B substituting for Si at the coincidence interface of tetragonal WSi2(110) with Ti-terminated TiN(111), area per solute 0.71 nm², supercell with 4:9 surface cells, rotation angle 0.2°, in-plane strains in TiN of 1.2% and 0.4% by DFT-r2SCAN (remark: not checked against measurements; an idealized interface, with no sites tried inside the TiN) => E_seg,min (from a substitutional site in bulk WSi2, negative if bound) -0.84 eV
Pca2₁ HfO2 with 3.12% Ba on cation sites, compensated by vacancies on 1.56% of O sites, (001) film, +3% biaxial strain, one Hf31BaO63 SQS, lowest-barrier unconstrained switching path found, 32 f.u. by r2SCAN+rVV10 (remark: not checked against measurements) => energy barrier for polarization reversal 43.0 meV per formula unit
gas-phase silylation reaction TaCl5 + Si2H6 → Ta(SiH3)Cl4 + SiH3Cl by ωB97M-V//ωB97X-D3(BJ) (remark: not checked against measurements) => enthalpy of reaction at 298 K 24.5 kJ mol⁻¹, ΔG_rxn (100 °C, 1 bar) 19.4 kJ mol⁻¹, ΔG_rxn (200 °C, 1 bar) 18.6 kJ mol⁻¹, ΔG_rxn (300 °C, 1 bar) 17.8 kJ mol⁻¹, ΔG_rxn (400 °C, 1 bar) 17.1 kJ mol⁻¹
α-cristobalite SiO2(101) surface with 4.9 single silanol groups/nm², reaction O-AlBr2* + H → O-AlBr* + HBr (ligand's removal by a hydrogen atom; following O-H* + AlBr3 → O-AlBr2* + HBr; the grafted Al is bonded to one O and one OH of the surface), slab area 1.63 nm² per cell by r2SCAN+rVV10 (remark: not checked against measurements) => final-state energy with the by-product desorbed, referenced to the isolated reactants 0.89 eV, net energy change for adsorption plus surface reaction, starting from separated reactants and excluding product desorption 0.56 eV, desorption energy of the gaseous byproduct 0.33 eV
Os [P63/mmc], free-standing 1.65 nm diameter [10-10] nanowire, 72 atoms per repeat, 300 K, current along the wire by DFT-r2SCAN (remark: not checked against measurements; the k-mesh may miscount a channel) => ballistic conductance Gb 12.6 G₀, ballistic conductance per unit cross-sectional area 0.458 ×10¹⁵ S/m², specific ballistic conductance (G/A) divided by its bulk value 0.408, conductivity normalised by its bulk value at the same constant τ 0.0958
thermal ALD of Ir on Ir(111) from Ir(acac)3, then NH3, then H2, doses: 10 Pa for 2 s then 100 Pa for 10 s then 100 Pa for 10 s, with 5 s purges, acac: acetylacetonate by a mean-field microkinetic model on rev-vdW-DF2 (worse than guessing on published processes) (remark: this model missed its lab check; the model has no sink for the precursor's carbon, so any that stays limits growth; no growth of Ir, with solid C favoured; that may be false, as this functional puts deposition too far uphill) => net Ir gain per ALD cycle at a substrate temperature of 200 °C 0.10 atoms/nm²
bare Ru(0001), reaction Ta(NtBu)(NMe2)3 → C10H26N4Ta* + H* (by C-H scission; Ta(NtBu)(NMe2)3 = (tert-butylimido)tris(dimethylamido)tantalum), 1.01 nm² cell, gas at 10 Pa by transition-state theory on optB88-vdW//r2SCAN+rVV10 (remark: r2SCAN+rVV10 missed its lab check on sticking probabilities; crowded by its periodic images; with estimated vibrations) => log10 of the net rate per site in s⁻¹ at 150 °C, for this reaction in the absence of competing ones 4.1, log10 of the net rate per site in s⁻¹ at 250 °C, for this reaction in the absence of competing ones 4.1, log10 of the net rate per site in s⁻¹ at 350 °C, for this reaction in the absence of competing ones 4.0, log10 of the net rate per site in s⁻¹ at 450 °C, for this reaction in the absence of competing ones 4.0
gaseous [InMe2(vinyl)]2 by PBE0-D3(BJ) => shortest In-C distance, centre to ligand 2.160 Å, longest In-C bond length, centre to ligand 2.711 Å, IAO charge on the central In 0.91 e, QTAIM charge on the central In 1.27 e, interatomic distance between the two central atoms 3.553 Å
5-layer stack of WS2 in AbA BcB CaC AcA BaB stacking, bottom-up stacking notation, uppercase anions by rev-vdW-DF2 (remark: not checked against measurements) => cell parameter a (kept at the isolated-layer value) 3.170 Å, interlayer adhesion energy per interface 22.63 meV/Å², electrostatic potential difference (vacuum above minus vacuum below) -61.2 mV, out-of-plane polarization P_2D (positive upward) -0.542 pC/m
gaseous Si(CF3)4, name: tetrakis(trifluoromethyl)silane by r2SCAN-D4//ωB97X-D3(BJ) (remark: this method's mean absolute error is over its lab check's limit) => AEA 1.48 eV
β-Si3N4 [P63/m], Sb on N's site, charge -1, spin 1/2, on the N site with 3 Si at a mean 1.74 Å, about Cs symmetry, nucleus: N with 3 Si at 1.73 to 1.77 Å, 3.09 Å from the atom with the most spin by DFT-HSE06 (remark: this charge is never the stable one) => ¹⁴N A-tensor eigenvalue of smallest magnitude 24.0 MHz, intermediate-magnitude principal value of the ¹⁴N hyperfine tensor 24.1 MHz, ¹⁴N HFC tensor principal value of greatest magnitude 29.4 MHz, core contribution to A_iso(¹⁴N) -1.05 MHz
the Σ59 (553)[1-10] symmetric tilt grain boundary in rock-salt ZrN by DFT-r2SCAN => radius of the largest interstitial hole, to the nearest nucleus 2.37 Å
non-crystalline HfO2 with 6.7 surface OH groups per square nanometer, reaction OH* + pyrrole → NC4H4* + H2O, A = 1.19 nm², P = 10 Pa by transition-state theory on ωB97M-V//r2SCAN+rVV10 (remark: r2SCAN+rVV10 missed its lab check on sticking probabilities; an approximate top, which may be no true saddle; one patch of a glass that a learned potential made) => activation energy of the reaction from the adsorbed state, from the local Arrhenius slope at 250 °C 0.61 eV, log10 of the first-order rate constant for reaction of the adsorbed species, in s⁻¹, at 250 °C 5.7, log10(k_rev/s⁻¹) at 250 °C 10.1, log10 of the reaction probability at 250 °C -6.0
gaseous SnMe2(NH2), name: amidodimethyltin by ωB97M-V without VV10//ωB97X-D3(BJ) => dipole moment 0.64 D
CoCl adsorbed on Co/Si-terminated CoSi(100) precovered with 15.4 Si per nm², 1.56 nm² cell by rev-vdW-DF2 (remark: the surface itself rearranges; the layer rearranges into a higher form than its reference, and a lower one may exist; an adsorbed state may be short-lived; the layer is metastable) => q_ads (Bader) -1.00 e, ΔWF on adsorption 0.17 eV, ω_max of the adsorbate (harmonic) 239 cm⁻¹
the reaction CH2N* → CH2* + N* on Al-terminated γ-TiAl(110) by r2SCAN+rVV10//rev-vdW-DF2 (remark: the same calculation in rev-vdW-DF2 missed its lab check; the slab's lower magnetic state isn't used) => forward activation barrier from the adsorbed reactant 1.29 eV
scandium trialuminide, (132) slab, L12 structure, unreconstructed, vicinal to (111), second lowest-energy edge termination in PBEsol at midway chemical potentials, whose least coordinated atom is Al with 6 neighbours, with 0.33 fewer Sc atoms per period than the crystal and its terraces would have by RPBE on rescaled PBEsol geometries (remark: not checked against measurements) => surface energy γ (chemical potentials midway between the pure elements' limits) 1.4 J/m2
polar o-ZrO2 with 12.5% of the cations replaced by Ti, (111) layer biaxially strained by -2%, one Zr28Ti4O64 quasirandom cell, no configurational averaging by r2SCAN+rVV10 (remark: not checked against measurements) => mean static dielectric constant at fixed strain 27.3, static dielectric constant perpendicular to the film plane at constant strain 28.8, ε∞ (mean) 5.31, ε11^S (static, a = long axis) 23.1, static dielectric tensor component ε22 at constant strain 28.4, static k value along the polar c axis at fixed strain 30.3
loss of one H atom from adsorbed CH2CHCCH to the Al/Co-terminated CoAl(110) surface, leaving CH2CHCC* and H* by optB88-vdW//rev-vdW-DF2 (remark: the same calculation in rev-vdW-DF2 missed its lab check) => forward activation barrier from the adsorbed reactant 0.93 eV, TS energy vs. gas-phase reactant -1.93 eV
an isolated pair of neutral Ca atoms, lowest electronic state found, head-on collision, by centre-of-mass energy by scalar-relativistic MP2 (remark: not checked against measurements) => distance of closest approach at 1 eV 2.987 Å, distance of closest approach at 3 eV 2.429 Å, distance of closest approach at 30 eV 1.340 Å, distance of closest approach at 100 eV 0.978 Å, distance of closest approach at 300 eV 0.725 Å, distance of closest approach at 1000 eV 0.4781 Å
Cl-covered Cu(110) at a coverage of 5.6 Cl atoms/nm², starting from the clean surface, removal of one surface atom as CuCl2(g), 0.72 nm^2 surface supercell by r2SCAN+rVV10 (remark: not checked against measurements; an upper bound) => removal energy at the easiest site found, with any ligands taken from the surface 5.09 eV
polar o-ZrO2 with 6.25% of the cations replaced by Te, no applied stress, one quasirandom Zr30Te2O64 supercell, single-domain homogeneous reversal, Pbcm-mediated, O crossing from one side of the cation planes to the other by r2SCAN+rVV10 => cell volume per cation at the saddle point 33.59 Å³, theoretical band-gap energy (at the transition state) 3.6 eV
clean (001) surface of silicon with 2×1 periodicity, reaction AsH3(g) → AsH2* + H* (dissociative adsorption) at facing atoms of two dimer rows (bare Si and bare Si), periodic surface cell, 2.36 nm² by RPBE//r2SCAN+rVV10 (remark: r2SCAN+rVV10 missed its lab check on barriers; a state with two lone dangling bonds may have a lower, spin-polarized form) => forward reaction barrier from the adsorbed state 0.16 eV, apparent barrier referenced to separated reactants -0.27 eV, Ea,rev 1.20 eV
interstitial F in amorphous In-Ga-Zn oxide (In:Ga:Zn = 5:1:3), at a site where it rests at charge -1 as a fluoride ion, with F bonded to Zn at 2.02 Å, In at 2.33 Å, In at 2.38 Å, Fermi level at the conduction band minimum, against ½F2 by HISS (remark: a learned potential made the glass; not checked against measurements; one site in one model) => defect formation energy, q = -1 -3.51 eV